Ta₂V₃Mn (space group P6₃/mmc) by r2SCAN => number of 5d electrons per tantalum atom in filled states 4.0, tantalum 5d band centre (filled states only, Fermi level at zero) -2.06 eV, number of 3d electrons per vanadium atom in filled states 4.0, vanadium 3d band centre (filled states only, Fermi level at zero) -1.79 eV, number of 3d electrons per manganese atom in filled states 5.9, manganese 3d band centre (filled states only, Fermi level at zero) -1.96 eV
ZrCoIrZn (space group F-43m) by r2SCAN => density of states at the Fermi level with spin-orbit coupling 0.34 per eV per atom, cohesive energy per atom with spin-orbit coupling (SOC) 5.00 eV atom⁻¹
V6AlAs (space group Pm-3) by r2SCAN => average Bader charge of V 0.30 e, average Bader charge of Al -0.29 e, average Bader charge of As -1.50 e
Hf3CuAu2Zn3 (space group P-62m) by r2SCAN => Cu quadrupolar coupling constant CQ (absolute value) 14.6 MHz, highest Cu NQR frequency 7.30 MHz, electric field gradient Vzz at Zn -2.14 ×10²¹ V/m², Zn-site field-gradient asymmetry parameter 0.24, Zn quadrupolar coupling constant CQ (absolute value) 6.32 MHz, highest Zn NQR frequency 1.88 MHz
CdPuCl₆ (space group C2/m) by r²SCAN+rVV10 => in-plane electron mass 7.7 m_e, n-type DOS effective mass 8.3 m_e, conduction band effective density of states Nc at room temperature 6e+20 cm^-3, E(next same-spin CB) − E(lowest CB) 0.19 eV, E_CBM(opposite spin) − E_CBM 1.08 eV, hole eff. mass 2.8 m_e
BaSrAl₂Si₂ (space group P-3m1) by r2SCAN => average interband ε₂ between 800 and 2500 nm 8.2
SrGaNbO₅ (space group C2/c) by r2SCAN => rate of change of the band gap with pressure 15.0 meV/GPa, computed hydrostatic deformation potential of the gap (dE_g/dlnV) -1.62 eV, computed V(∂Eg^dir/∂V) -1.36 eV, K 108 GPa
MoRh2Pt2 (space group C2/m) by r2SCAN => elastic stiffness constant C46 1.8 GPa
Ca₂Au₂In₃Ga (space group Cm) by r2SCAN => number of 4s electrons per gallium atom in filled states 1.3, gallium 4s band centre (filled states only, Fermi level at zero) -6.39 eV, number of 4p electrons per gallium atom in filled states 2.6, gallium 4p band centre (filled states only, Fermi level at zero) -2.94 eV
RhAg₇ (space group Fm-3m) by r2SCAN => spectral reflectance R(λ) at 450 nm 72 %, spectral reflectance R(λ) at 550 nm 77 %, spectral reflectance R(λ) at 633 nm 76 %, spectral reflectance R(λ) at 650 nm 76 %
Fe₃Ge (space group I4/mmm) by r2SCAN => density of states at the Fermi energy 0.57 per eV per atom
LiSr₂TaN₃F (space group Pbca) by HSE06 => computed smallest valence-to-conduction band separation at the same k-point 4.12 eV, computed band gap with SOC 4.09 eV, computed smallest same-k valence-to-conduction gap with SOC 4.10 eV